Task: estimate the PBEsol on HSE06 geometries result for the complex formed by substitutional indium and a nickel interstitial defect in c-silicon (charge 0, spin 1/2, about Cs symmetry, nucleus: Si with 4 Si at 2.33 to 2.45 Å and 1 Ni at 2.37 Å, 2.37 Å from the atom with the most spin, mean of 2 alike).
Answer: N↑ − N↓ in the atom's Voronoi cell 0.012 electrons

Q: What does rev-vdW-DF2 give for bond scission in Si3H8* to give SiH3SiH2* and SiH3* on Si-terminated NiSi2(111) with a pre-existing Ni adlayer of 15.6 atoms per nm² (1.15 nm² cell) (remark: this method missed its lab check on clean surfaces' barriers; the barrier may be far too high, as the path may not begin at the reactant's lowest pose; the saddle is mainly another motion than the bond's breaking)?
A: The transition-state energy relative to the separately adsorbed products is 1.75 eV and the ETS relative to the gas-phase reactant is -2.57 eV.

Q: What does GGA-PBEsol give for diffusion of the pair of substitutional Al and a vacancy on Si sites along the (211) twin boundary in C11b MoSi2 (remark: not checked against measurements)?
A: The migration barrier along [1-20] is 1.61 eV, the migration barrier along [21-5] is 1.61 eV and the lowest-direction migration energy relative to bulk is 0.99 eV.

Q: What does PBEsol ΔSCF on r²SCAN+rVV10 geometries give for an N atom (in C4H11N2Zr; bonded to 2 C and Zr) of the adsorbed product of the step O-Zr(NMe2)3* → O-Zr(NMe2)(NMeCH2)* + HNMe2 (earlier: Zr(NMe2)4 binds at O-H and loses NMe2 as HNMe2) on hydroxylated (-111) face of monoclinic-phase ZrO2 bearing 4.5 bridging OH groups per square nanometer (coverage 0.75 per nm²) (remark: its lab check passed, but had no case like this; the product may have lower forms)?
A: The BE(N 1s) relative to E_vac of the surface prior to adsorption (single-line experimental calibration) is 402.09 eV.

Q: What does LDA + Kubo-Greenwood on PBEsol geometries give for amorphous Ni60Al15N25 (melt-quenched, begun with parallel moments, atoms at rest) (remark: the same calculation in PBEsol missed its lab check on glasses; some light atoms bonded to each other; a learned potential made the glass)?
A: The spin-resolved residual resistivity, spin parallel to the initial moments is 430 uOhm cm and the channel-resolved ρ0, spin antiparallel to the initial moments is 430 uOhm cm.

Q: What does TASK on r²SCAN+rVV10 geometries give for a ferroelectric o-phase (Pca21) ZrO2 (001) layer between two grounded Ti-terminated TiN (111) contacts (8 cation planes thick, rock-salt TiN strained to fit the film, abrupt single-domain model, polarization counted from cubic fluorite, with 1/2 O removed for each outermost cation at its top interface, polarized away from the top interface) (remark: not checked against measurements)?
A: The out-of-plane electric field in the film (negative when opposite to the polarization) is -1.9 MV/cm.

Task: estimate the r²SCAN on HSE06 geometries result for Ca on Ga's site next to Mg on Ga's site in wurtzite GaN in P63mc (charge 0, spin 1, about C1 symmetry, nucleus: N with 3 Ga at 1.95 to 1.99 Å and 1 Ca at 2.27 Å, 3.85 Å from the atom with the most spin) (remark: in a test radical the isotropic part was over 25% off the all-electron value).
Answer: ¹⁴N Fermi contact hyperfine constant 17.8 MHz and ¹⁴N anisotropic hyperfine constant b (A∥ = a + 2b) 13.0 MHz

Task: estimate the r²SCAN+rVV10 result for the reaction CCl4(g) → CCl3* + Cl* (dissociative adsorption; CCl3 goes to the As atom and Cl to the Ga atom) at two bonded surface atoms (bare Ga and bare As) on clean (110) surface of GaAs (1.35 nm² cell) (remark: this method missed its lab check on barriers).
Answer: activation barrier from the adsorbed state 0.43 eV, relative energy of the transition state (zero = separated reactants) -0.02 eV, activation energy of the reverse reaction 2.10 eV and overall activation energy, largest rise from any state to a later one 0.43 eV

Task: estimate the PBEsol on HSE06 geometries result for B on C's site next to Cl on C's site in 4H-SiC in P63mc (4H polytype, charge -1, spin 1/2, on the hexagonal site of C and the quasi-cubic site of C, about C1 symmetry, nucleus: Si with 4 C at 1.88 to 1.90 Å and 1 Si at 2.65 Å, 2.65 Å from the atom with the most spin) (remark: rough, as it's sensitive to the k-mesh; the isotropic part lacks core polarization).
Answer: isotropic part of the ²⁹Si hyperfine tensor -34.4 MHz and A_dip(²⁹Si) (A∥ = A_iso + 2A_dip) -1.43 MHz

Task: estimate the LAK ΔSCF on r²SCAN geometries result for an O atom (neighbours In at 2.09 Å (which has 5 O), In at 2.19 Å (5 O), In at 2.25 Å (6 O)) in amorphous In-Zn oxide (In:Zn = 5:1) (defect-free, quenched sample 5) (remark: not checked against measurements; a learned potential made the glass).
Answer: ΔBE(O 1s) relative to the O mean in the defect-free film -0.35 eV

Q: What does rev-vdW-DF2 give for Ni(CH2CHCH2)Cp adsorbed on Ni-terminated δ-Ni2Si(100) (axes b < a < c) precovered with 7.6 H per nm² (1.05 nm² cell)?
A: The net QTAIM charge on the adsorbate is -0.46 e, the Δφ on adsorption is -1.28 eV and the maximum harmonic vibrational wavenumber of the adsorbate is 3119 1/cm.

Task: estimate the harmonic transition-state theory on rev-vdW-DF2 result for CH3CH2OH* → CH3CH2O* + H* on Rh(111) precovered with 3.0 CH2CHCH2/nm² (1.01 nm² cell) (remark: this method missed its lab check on clean surfaces' barriers).
Answer: base-10 logarithm of the forward reaction rate constant in s⁻¹ at 200 °C 7.0, base-10 logarithm of the forward reaction rate constant in s⁻¹ at 300 °C 7.9, base-10 logarithm of the forward reaction rate constant in s⁻¹ at 400 °C 8.5 and log10 of the reverse rate constant in s⁻¹ at 300 °C, per site at unit coverages 6.7

Task: estimate the PBEsol on r²SCAN geometries result for substitutional calcium in gold in Fm-3m, #225 (remark: not checked against measurements).
Answer: dissolution energy of Ca, referenced to bulk Ca -1.99 eV

Task: estimate the HSE06 ΔSCF on r²SCAN+rVV10 geometries result for an N atom (in C4H14N2OZr; bonded to H, 2 C and Zr; donating an H bond to O) of the adsorbed product of the step O-Zr(NMe2)3* + H2O → O-Zr(NMe2)2(OH)* + HNMe2 (earlier: Zr(NMe2)4 binds at O-H and loses NMe2 as HNMe2) on amorphous Ta2O5 with 4.7 OH groups/nm² (coverage 0.79 per nm²) (remark: not checked against measurements; one small patch, and a learned potential made the glass; the surface is metastable, as it has a lower form; one NMe2 had taken a further hydrogen beforehand, which the equation doesn't show; the product may have lower forms).
Answer: N 1s binding energy shift with respect to N bound to 2 C and one Zr in gas-phase TDMAZr 1.96 eV

Q: What does r²SCAN give for a freestanding 1.78-nm-thick (110)-oriented thin film of zirconium nitride in Fm-3m, #225 (11 atomic layers, 300 K, current along [1-10]) (remark: not checked against measurements; magnetic here, unlike the bulk, perhaps spuriously)?
A: The ballistic conductance per unit width is 19.1 G₀/nm, the Sharvin conductance per unit area is 0.829 ×10¹⁵ S/m², the (G_bal/A)/(G_bal/A)_bulk is 0.735, the electrical conductivity normalized to the bulk value for the same constant relaxation time is 0.500 and the percentage of ballistic conductance carried by majority-spin electrons is 50 %.

Q: What does GGA-PBEsol give for the band of the Si-O stretch of OH bonded to Si (mixed with the bend of OH bonded to Si; motion of the slab's own bonds; 6 modes per cell) at the reacting site before the step O-H* + SiMe3(NC4H8) → O-SiMe2(NC4H8)* + CH4 on low-cristobalite SiO2(101) (single-silanol coverage: 4.9 nm⁻²) (1.6 nm² cell)?
A: The avg. bond length (stretching bonds) is 1.641 Å.